First-principles data

[TM] rhombohedral intermetallic Pt₄Ni₃ (R3), FM state (remark: doubtful: it includes the strain energy of another functional's geometry): E_form = -0.04 eV/atom
[DFT (LDA)] rhombohedral technetium silver fluoride TcAgF₆ (R3̄): DOS within ~0.2 eV of E_F = 1.657 states/eV per atom
[SevenNet-l3i5 (machine-learned potential)] NaBrF6 (R-3m): softest optical mode frequency at q = 0 (negative if unstable) = -112.1 cm^-1
[evGW0@r2SCAN] tetragonal bismuth molybdenum oxide Bi₂MoO₆ (I4̄2m): theoretical min. direct gap = 3.958 eV
[SevenNet-l3i5 (machine-learned potential)] ZrV5Cr2 (I4/mmm): elastic modulus C44 = 21.33 GPa, ν_VRH = 0.417
[DFT-r2SCAN] orthorhombic intermetallic Hf₃Cr₂In₃ (Immm) (remark: not the ground state): crystal density = 10.33 g/cm3, average nearest-neighbor distance = 2.898 Å, a-axis length = 4.241 Å, unit-cell parameter b = 4.368 Å, cell parameter along the c axis = 17.07 Å, mean distance d_avg of the 12 nearest atoms from the Cr site = 2.943 Å
[DFT-PBEsol] Zr3Fe8Zn (R3m), spins ferromagnetic: total magnetic moment per atom = 0.94 μB/atom
[DFT-PBEsol] B11 AuTi (P4/nmm): DOS within ~0.2 eV of E_F = 0.523 states/eV per atom, mean Fermi speed = 4.242 10⁵ m/s